{"formula": "a-HfO₂ with a surface OH coverage of 6.7 per nm²", "case": "reaction Hf(NMe2)4 → HfC8H24N4(H)* (in which the surface's O-H bond parts, with what it took from the surface in brackets; Hf(NMe2)4 = tetrakis(dimethylamido)hafnium) at a full inhibitor layer of (diethylamino)trimethylsilane (bound by SiMe3(NEt2) + H* → SiC3H9* + C4H11N; 2.5 per nm²), 1.19 nm² periodic slab, gas held at 10 Pa", "xc": "transition-state theory on rev-vdW-DF2//r2SCAN+rVV10", "remark": "not checked against measurements; one patch of a glass that a learned potential made; with estimated vibrations", "Arrhenius activation energy of the reaction from the adsorbed state at 250 °C [eV]": 0.32, "lg(k/s⁻¹) for the reaction starting from the adsorbed state, 250 °C": 7.9, "log10 of forward reaction events per site per second at 250 °C, disregarding the reverse reaction": -3.7}
{"formula": "β-Si3N4(0001) with 6.0 OH and 6.0 NH per nm²", "case": "reaction O-H* + MoO2Cl2 → O-MoO2Cl* + HCl at a full inhibitor layer of (dimethylamino)trimethylsilane (bound by SiMe3(NMe2) + H* → SiC3H9* + C2H7N; 2.0 per nm²), less one molecule per cell,, 1.50 nm² cell, gas at 10 Pa", "xc": "transition-state theory on optB88-vdW//r2SCAN+rVV10", "remark": "not checked against measurements; the slab has a lower form; with estimated vibrations", "Arrhenius activation energy of the reaction from the adsorbed state at 400 °C [eV]": 0.71, "lg(k/s⁻¹) for the reaction starting from the adsorbed state, 400 °C": 7.9, "common logarithm of the rate coefficient for the reverse process (per second) at 400 °C": 10.2, "Arrhenius activation energy of the gaseous product's desorption step, 400 °C [eV]": 0.24, "decadic logarithm of the rate constant for release of the gaseous product from the surface in s⁻¹ at 400 °C": 13.0, "log10 of the reaction probability per surface collision at 400 °C": -3.3}
{"formula": "methyl-functionalized amorphous SiO₂ (model of SiOCH) with 2.8 Si-CH₃/nm² and 1.4 OH/nm²", "case": "reaction O-H* + Ru(EtCp)(NC4H4) → O-Ru(EtCp)* + pyrrole (Ru(EtCp)(NC4H4) = (ethylcyclopentadienyl)(pyrrolyl)ruthenium), 1.45 nm² periodic slab, gas held at 10 Pa", "xc": "transition-state theory on r2SCAN+rVV10", "remark": "this method missed its lab check on sticking probabilities; one patch of a glass that a learned potential made; the slab may have a lower form", "Arrhenius activation energy of the reaction from the adsorbed state at 250 °C [eV]": 1.21, "log10(ν / s⁻¹) of the reaction out of the adsorbed state at 250 °C": 12.3, "lg(k/s⁻¹) for the reaction starting from the adsorbed state, 250 °C": 0.6, "common logarithm of the rate coefficient for the reverse process (per second) at 250 °C": 8.6, "log10 of the reaction probability per surface collision at 250 °C": -11.4}
{"formula": "bare Ru(0001)", "case": "reaction HfCpCl3 → C5H4Cl3Hf* + H* (by C-H scission; HfCpCl3 = trichloro(cyclopentadienyl)hafnium), 1.01 nm² cell, gas at 10 Pa", "xc": "transition-state theory on optB88-vdW//r2SCAN+rVV10", "remark": "r2SCAN+rVV10 missed its lab check on sticking probabilities; the adsorbed molecule has a nearly broken bond", "Arrhenius activation energy of the reaction from the adsorbed state at 250 °C [eV]": 1.06, "lg(k/s⁻¹) for the reaction starting from the adsorbed state, 250 °C": 2.8}
{"formula": "a-Al₂O₃ with a surface OH coverage of 7.2 per nm²", "case": "reaction [C2H5O]* + Ru(tmm)(CO)3 → [C2H5O]Ru(tmm)(CO)2* + CO (Ru(tmm)(CO)3 = tricarbonyl(trimethylenemethane)ruthenium) at a full inhibitor layer of ethanol (bound by EtOH + OH* → C2H5O* + H2O; 5.4 per nm²), 1.11 nm² periodic slab, gas held at 10 Pa", "xc": "transition-state theory on rev-vdW-DF2//r2SCAN+rVV10", "remark": "not checked against measurements; one patch of a glass that a learned potential made; the slab has a lower form; with estimated vibrations", "Arrhenius activation energy of the reaction from the adsorbed state at 250 °C [eV]": 2.11, "lg(k/s⁻¹) for the reaction starting from the adsorbed state, 250 °C": -8.3, "common logarithm of the rate coefficient for the reverse process (per second) at 250 °C": 12.3, "log10 of the reaction probability per surface collision at 250 °C": -22.4}
{"formula": "bare Cu(111)", "case": "reaction C6H6N* + H2O → aniline + OH* at a full inhibitor layer of aniline (bound by aniline → C6H6N* + ½ H2; 5.4 per nm²), 1.48 nm² cell, gas at 10 Pa", "xc": "transition-state theory on rev-vdW-DF2//r2SCAN+rVV10", "remark": "r2SCAN+rVV10 missed its lab check on layers' densities and losses; the reference surface relaxed to a lower form", "Arrhenius activation energy of the reaction from the adsorbed state at 250 °C [eV]": 0.15, "lg(k/s⁻¹) for the reaction starting from the adsorbed state, 250 °C": 11.3, "common logarithm of the rate coefficient for the reverse process (per second) at 250 °C": 12.2, "log10 of the reaction probability per surface collision at 250 °C": -6.1}
{"formula": "bare W(110)", "case": "reaction HfCl4 → HfCl3* + Cl* at a full inhibitor layer of 1,2,4-triazole (bound by triazole → C2H3N3*; 2.7 per nm²), 1.48 nm² cell, gas at 10 Pa", "xc": "transition-state theory on r2SCAN+rVV10", "remark": "not checked against measurements; with estimated vibrations", "Arrhenius activation energy of the reaction from the adsorbed state at 250 °C [eV]": 0.08, "log10(ν / s⁻¹) of the reaction out of the adsorbed state at 250 °C": 13.1, "lg(k/s⁻¹) for the reaction starting from the adsorbed state, 250 °C": 12.3, "common logarithm of the rate coefficient for the reverse process (per second) at 250 °C": 8.0, "log10 of forward reaction events per site per second at 250 °C, disregarding the reverse reaction": 4.1}
{"formula": "clean (110) facet of Mo", "case": "reaction Mo(MeCp)(CO)2(NO) → O* + C8H7MoNO2* (Mo(MeCp)(CO)2(NO) = dicarbonyl(methylcyclopentadienyl)(nitrosyl)molybdenum) at a full inhibitor layer of acetylacetone (enol) (bound by Hacac → C5H7O2* + ½ H2; 3.3 per nm²), 1.54 nm² periodic slab, gas held at 10 Pa", "xc": "transition-state theory on rev-vdW-DF2//r2SCAN+rVV10", "remark": "not checked against measurements; a higher saddle may lie on the way; the inhibitors move aside, over an unknown barrier; with estimated vibrations", "Arrhenius activation energy of the reaction from the adsorbed state at 250 °C [eV]": 2.34, "lg(k/s⁻¹) for the reaction starting from the adsorbed state, 250 °C": -13.0, "log10 of the reaction probability per surface collision at 250 °C": -26.7}